According to r²SCAN, the (110) surface of Ba1 Ge1 Se4 Zn1 [Ama2] has an ionization potential (IP) of 5.8 eV.
At the r2SCAN+rVV10 level, the (20-1) surface of Ag2 I4 Te1 [C2/m] shows an ionization potential (IP) of 5.8 eV.
According to r²SCAN, the (100) surface of Eu1 Ge1 Li2 S4 [I-42m] has an ionization potential (IP) of 4.5 eV.
According to r²SCAN, the (112) surface of YAlO3 [Pnma] has an ionization potential (IP) of 6.7 eV.